DFT results

crystal & symmetry & theory & remark & result \\
\hline
La$_4$Al$_3$GaO$_{12}$ & P$\bar{1}$, no. 2 & DFT (r2SCAN) & doubtful: the cell is unstable against strain in DFT & Voigt–Reuss–Hill shear modulus 89.58 GPa; VRH-averaged elastic modulus E 233.4 GPa; ν (Hill average) 0.303; aggregate compressional wave velocity V$_P$ 6.873 km/s; speed of sound (shear waves, polycrystal) 3.656 km/s; Θ$_D$ (elastic) 544.8 K \\
W$_3$Mo$_2$Ni & Amm2, no. 38 & EAM (force field) & - & Voigt–Reuss–Hill shear modulus 121.7 GPa; VRH-averaged elastic modulus E 313.3 GPa; ν (Hill average) 0.287; aggregate compressional wave velocity V$_P$ 5.309 km/s; speed of sound (shear waves, polycrystal) 2.900 km/s; Θ$_D$ (elastic) 387.5 K \\
Y$_2$Si$_3$Ge$_3$ & C2/m, no. 12 & PET-OMat-S (machine-learned potential) & - & Voigt–Reuss–Hill shear modulus 45.16 GPa; VRH-averaged elastic modulus E 113.6 GPa; ν (Hill average) 0.258; aggregate compressional wave velocity V$_P$ 5.272 km/s; speed of sound (shear waves, polycrystal) 3.013 km/s; Θ$_D$ (elastic) 367.0 K \\
CoNiAl12 & P-1 & MACE-MPA-0 (machine-learned potential) & - & Voigt–Reuss–Hill shear modulus 29.63 GPa; VRH-averaged elastic modulus E 80.25 GPa; ω$_{max}$(Γ) of the simulation cell 325.8 cm⁻¹; energy relative to the composition-weighted average of NiAl$_6$ and CoAl$_6$ in their C2/m forms 0.158 meV per atom; ν (Hill average) 0.354; aggregate compressional wave velocity V$_P$ 6.209 km/s \\
TiAgAuGa & P4/nmm & MACE-MPA-0 (machine-learned potential) & - & Voigt–Reuss–Hill shear modulus 21.21 GPa; VRH-averaged elastic modulus E 59.14 GPa; ω$_{max}$(Γ) of the simulation cell 201.8 cm⁻¹; energy relative to the composition-weighted average of TiAu$_2$Ga and TiAg$_2$Ga in their P4/mmm forms -16.49 meV per atom; ν (Hill average) 0.394; aggregate compressional wave velocity V$_P$ 3.427 km/s \\
AgAl7 & R-3m & MACE-MPA-0 (machine-learned potential) & - & Voigt–Reuss–Hill shear modulus 27.70 GPa; VRH-averaged elastic modulus E 74.94 GPa; C$_{11}$ 121.4 GPa; C$_{12}$ 66.01 GPa; C$_{13}$ 66.44 GPa; C$_{33}$ 122.3 GPa \\
MgZn$_3$Ag$_2$F$_{10}$ & Cm, no. 8 & DFT (PBEsol) & - & Voigt–Reuss–Hill shear modulus 20.41 GPa; VRH-averaged elastic modulus E 56.06 GPa; ω$_{max}$(Γ) of the simulation cell 475.1 cm⁻¹; energy relative to the composition-weighted average of Mg$_2$AgF$_5$ and Zn$_2$AgF$_5$ in their Cmcm forms 0.248 meV per atom; ν (Hill average) 0.373; aggregate compressional wave velocity V$_P$ 4.464 km/s \\
Zr2RuZn & P4/mmm & PET-MAD-S 1.6 (machine-learned potential) & - & Voigt–Reuss–Hill shear modulus 30.13 GPa; VRH-averaged elastic modulus E 83.27 GPa; C$_{11}$ 164.6 GPa; C$_{12}$ 89.47 GPa; C$_{13}$ 103.9 GPa; C$_{33}$ 135.6 GPa \\
YSc3Al4O12 & Pm & SevenNet-0 (machine-learned potential) & - & Voigt–Reuss–Hill shear modulus 104.6 GPa; VRH-averaged elastic modulus E 267.8 GPa; ω$_{max}$(Γ) of the simulation cell 704.4 cm⁻¹; energy relative to the composition-weighted average of ScAlO$_3$ and YAlO$_3$ in their Pnma forms 10.32 meV per atom; ν (Hill average) 0.280; aggregate compressional wave velocity V$_P$ 8.788 km/s \\
Cd$_3$Hg$_2$SeTe$_4$ & R3m, no. 160 & PET-OMAD-S (machine-learned potential) & - & Voigt–Reuss–Hill shear modulus 12.81 GPa; VRH-averaged elastic modulus E 34.87 GPa; C$_{11}$ 63.38 GPa; C$_{12}$ 33.06 GPa; C$_{13}$ 29.22 GPa; C$_{33}$ 66.76 GPa \\
CoPd$_2$ & Immm, no. 71 & PET-OMat-S (machine-learned potential) & - & Voigt–Reuss–Hill shear modulus 66.37 GPa; VRH-averaged elastic modulus E 174.7 GPa; ν (Hill average) 0.316; aggregate compressional wave velocity V$_P$ 4.799 km/s; speed of sound (shear waves, polycrystal) 2.488 km/s; Θ$_D$ (elastic) 343.8 K \\
Cd$_6$S$_5$Se & C222, no. 21 & hybrid DFT (HSE06) & - & Voigt–Reuss–Hill shear modulus 18.36 GPa; VRH-averaged elastic modulus E 49.82 GPa; ν (Hill average) 0.356; aggregate compressional wave velocity V$_P$ 4.116 km/s; speed of sound (shear waves, polycrystal) 1.945 km/s; Θ$_D$ (elastic) 219.8 K \\
CsTiTeSe & Cc, no. 9 & DFT (PBEsol) & - & Voigt–Reuss–Hill shear modulus 5.74 GPa; VRH-averaged elastic modulus E 15.05 GPa; ω$_{max}$(Γ) of the simulation cell 341.4 cm⁻¹; largest on-site spin moment 0.806 Bohr magnetons; energy relative to the composition-weighted average of CsTiTe$_2$ and CsTiSe$_2$ in their C2/c forms 3.703 meV per atom; ν (Hill average) 0.311 \\
SrGaSb & Pnma & PET-OMAD-S (machine-learned potential) & - & Voigt–Reuss–Hill shear modulus 20.35 GPa; VRH-averaged elastic modulus E 51.78 GPa; ν (Hill average) 0.272; aggregate compressional wave velocity V$_P$ 3.519 km/s; speed of sound (shear waves, polycrystal) 1.968 km/s; Θ$_D$ (elastic) 211.3 K \\
MgHgZn$_2$Se$_4$ & Cm, no. 8 & hybrid DFT (HSE06) & - & Voigt–Reuss–Hill shear modulus 20.98 GPa; VRH-averaged elastic modulus E 55.76 GPa; ν (Hill average) 0.329; aggregate compressional wave velocity V$_P$ 3.878 km/s; speed of sound (shear waves, polycrystal) 1.958 km/s; Θ$_D$ (elastic) 222.1 K \\
TiNb$_5$Ge$_2$ & Amm2, no. 38 & PET-MAD-S 1.6 (machine-learned potential) & - & Voigt–Reuss–Hill shear modulus 29.21 GPa; VRH-averaged elastic modulus E 82.42 GPa; ω$_{max}$(Γ) of the simulation cell 251.3 cm⁻¹; energy relative to the composition-weighted average of Ti$_3$Ge and Nb$_3$Ge in their Cmcm forms 18.43 meV per atom; ν (Hill average) 0.411; aggregate compressional wave velocity V$_P$ 4.895 km/s \\